Computed values

1. Cr at the coincidence interface of Ru(0001) with Ta-terminated WC-type TaN(0001), one solute atom per 1.01 nm², matched at 16:13 surface cells, rotated by 13.9°, TaN strained by 2.2% and 2.2%: DFT (PBEsol) (remark: not checked against measurements; an idealized interface, with no sites tried inside the TaN) minimum segregation energy over all sites, relative to a substitutional site in bulk Ru (negative if bound) -0.07 eV
2. Fe at the coincidence-site-lattice interface Ru(0001)/β-Si$_3$N$_4$(0001), most compressed Ru site substituted (one solute per 1.58 nm²), 25:3 commensurate cells, misorientation 30°, Si$_3$N$_4$ strains 2.6% and 2.6%: DFT (r2SCAN) (remark: not checked against measurements; an idealized interface, with no sites tried inside the Si3N4) segregation energy relative to a substitutional site in bulk Ru (negative = favorable segregation) -0.41 eV